DFT results

underdense amorphous InGaZnO4 of density 5.53 g/cm³, O atom (bonded to 1 In, 1 Ga and 2 Zn at 1.94 to 2.27 Å), quenched structure 4, no defects / HSE06 on r2SCAN geometries (remark: such values missed their lab check; a learned potential made the glass) / quadrupole coupling C_Q of ¹⁷O -4.18 MHz
amorphous InGaZnO_x (In/Ga/Zn molar ratio 2/1/1), O atom (bonded to 1 In and 2 Ga; 4.00 Å from the defect) at an O vacancy holding two H (charge 0; as two H on metals; the missing O was bonded to 3 In and 1 Zn; nearest metals In at 2.0 Å, In at 2.2 Å, In at 2.3 Å, Zn at 3.1 Å and Ga at 3.6 Å) / r2SCAN (remark: such values missed their lab check; a learned potential made the glass) / quadrupole coupling C_Q of ¹⁷O 5.73 MHz / field-gradient asymmetry η 0.23